Calculated properties

A complex of tin at a substitutional site and antimony at a substitutional site (Sn(Ge)–Sb(Ge)) in diamond-cubic germanium (#227) (at the measured lattice, charge +1, atom: Sb with 3 Ge at 2.61 Å and 1 Sn at 2.76 Å, part of the defect) was studied in r2SCAN ΔSCF (remark: such values missed their lab check, which had only other elements; one k-point can split like atoms by about 0.3 eV), where its Sb 3d BE shift referenced to the antimony-on-germanium defect with charge +1 equals -0.10 eV, its initial-state contribution to the Sb 3d core-level shift relative to substitutional Sb on the Ge site in charge state +1 equals -0.10 eV and its core-hole screening contribution to the Sb 3d binding-energy shift with respect to substitutional Sb_Ge with charge +1 equals 0.00 eV.